Computed values

Formula & System & Method & Remark & Hf 4f7/2 binding energy shift relative to the substrate peak [eV] & Initial-state Hf 4f7/2 chemical shift referenced to the substrate signal [eV] & ΔBE_final(Hf 4f7/2) vs. substrate peak [eV] \\
\hline
amorphous HfO2 with 6.7 OH per nm² & surface Hf atom (bonded to 6 O, and to Cl of the adsorbate; 3.3 Å below the adsorbate-free surface's top heavy atom) beside intact adsorbed SiMe3Cl, coverage 0.84 per nm² & r2SCAN ΔSCF on r2SCAN+rVV10 geometries & its lab check passed, but had no case like this; one small patch, and a learned potential made the glass; less sure for a transition metal in a compound & 0.27 & 0.21 & 0.06 \\